Crystal, Symmetry, Theory, Result
Y3Sb2As, P-3m1, r2SCAN+rVV10, average QTAIM charge of Y 1.76 e; average QTAIM charge of Sb -1.71 e; average QTAIM charge of As -1.86 e
HfTa4Ir5, P4/mmm, DFT (r2SCAN), average QTAIM charge of Hf 1.59 e; average QTAIM charge of Ta 1.33 e; average QTAIM charge of Ir -1.38 e
CuGaCrO4, C2221, r2SCAN+U, average QTAIM charge of Cu 1.24 e; average QTAIM charge of Ga 1.94 e; average QTAIM charge of Cr 1.88 e; average QTAIM charge of O -1.27 e
C18H17FO4, P-1, r2SCAN+rVV10, average QTAIM charge of C 0.24 e; average QTAIM charge of H 0.06 e; average QTAIM charge of O -1.17 e; average QTAIM charge of F -0.69 e
Sr2MnO3S, P4/nmm, DFT (r2SCAN), average QTAIM charge of Sr 1.56 e; average QTAIM charge of Mn 1.84 e; average QTAIM charge of O -1.27 e; average QTAIM charge of S -1.16 e
SmMn4Al8, I4/mmm, DFT (r2SCAN), average QTAIM charge of Sm 1.36 e; average QTAIM charge of Mn -1.07 e; average QTAIM charge of Al 0.36 e
Ba3NpPu2O9, P-3m1, r2SCAN+U, average QTAIM charge of Ba 1.60 e; average QTAIM charge of Np 2.46 e; average QTAIM charge of Pu 2.39 e; average QTAIM charge of O -1.34 e
Ba2RhAuN, P4/mmm, r2SCAN+rVV10, average QTAIM charge of Ba 1.28 e; average QTAIM charge of Rh -0.24 e; average QTAIM charge of Au -1.03 e; average QTAIM charge of N -1.29 e
SrSnO2, Pmmn, r2SCAN+rVV10, average QTAIM charge of Sr 1.61 e; average QTAIM charge of Sn 1.12 e; average QTAIM charge of O -1.37 e
VWPd6, P-6m2, DFT (r2SCAN), average QTAIM charge of V 1.29 e; average QTAIM charge of W 1.10 e; average QTAIM charge of Pd -0.40 e
Mn2Sb3O5I3, P-1, r2SCAN+U+rVV10, average QTAIM charge of Mn 1.48 e; average QTAIM charge of Sb 1.82 e; average QTAIM charge of O -1.33 e; average QTAIM charge of I -0.59 e
Y3NiIn3Ge2, P-62m, DFT (r2SCAN), average QTAIM charge of Y 1.59 e; average QTAIM charge of Ni -0.89 e; average QTAIM charge of In -0.25 e; average QTAIM charge of Ge -1.56 e